First-principles data

[EAM (force field)] hcp copper, neutral copper interstitial, 36-atom host supercell, chemical potentials taken from the elemental phases: formation energy E_f = 3.41 eV